Calculated properties

Compound; Space group; Case; Method; Remark; Result
orthorhombic Nb2WRuO8; Cmmm, No. 65; (010) surface, 6.9 Å thin film; LDA; doubtful: it includes the strain energy of another functional's geometry; surface energy γ 1.45 J/m²
cubic ScHfRhCo; F-43m, No. 216; -; MACE-MPA-0 (machine-learned potential); without LO-TO splitting; top zone-centre optical mode 221 1/cm
Ge5Si4C; R3m; (11-20) surface, 3.8 Å film; HSE06; -; electron affinity χ 4.47 eV
Mg7In2; P-31m; (0001) surface, 7.8 Å film; HSE06; doubtful: it includes the strain energy of another functional's geometry; surface energy γ 0.61 J/m²
tetragonal RuPb2; I4/mcm, No. 140; -; BLYP; -; density of states N(E) averaged over approximately E_F ± 0.4 eV 1.137 states/eV per atom
tetragonal TaAs2; I4/mmm, No. 139; (110) surface, 9.6 Å thin film; optB88-vdW; doubtful: it includes the strain energy of another functional's geometry; surface energy γ 0.75 J/m²
tetragonal Cu8SnGe; P422, No. 89; -; PET-OMAD-S (machine-learned potential); -; average volume per atom 13.9 Å3/atom
orthorhombic HgZnS2; Pmc21, No. 26; (010) surface, 13.8 Å thin film; PBEsol; -; VBM depth below vacuum 5.67 eV
monoclinic Si2CGe; Cm, No. 8; neutral antisite germanium on the silicon sublattice (site 8 of 8), 48-atom cell, chemical potentials of the pure elements; r2SCAN+SOC; doubtful: it includes the strain energy of another functional's geometry; E_f 0.35 eV
tetragonal LiYF4; I41/a, No. 88; (101) surface, 9.3 Å thin film; BEEF-vdW; doubtful: it includes the strain energy of another functional's geometry; surface energy γ 1.00 J/m²
monoclinic Sn4GeSSe9; Cm, No. 8; 2D slab, 1-layer slab; r2SCAN+D3(BJ); doubtful; electron affinity χ 5.41 eV
tetragonal Sc4Co3Cu; P4/mmm, No. 123; -; N12; -; calculated band gap 0.00 eV
rhombohedral SrRhF6; R-3m, No. 166; (11-20) surface, 10.8 Å thin film; HISS; -; highest spin magnetic moment among all atomic sites 0.727 Bohr magnetons
2H-MoSe2; P63/mmc, No. 194; sodium on the molybdenum site, 1 in every 8 substituted; rVV10; -; energy of substitution 3.71 eV
tetragonal LaGa3Al; I4mm, No. 107; -; PET-OMAD-S (machine-learned potential); "doubtful: it relaxed to a cell whose proportions differ from the given one's by over 8%; without LO-TO splitting"; top zone-centre optical mode 322 1/cm
monoclinic SnTiNb2S8; C2, No. 5; lithium on the tin site, 1 in every 4 substituted; rev-vdW-DF2; -; density of states N(E) averaged over approximately E_F ± 0.4 eV 0.311 states/eV per atom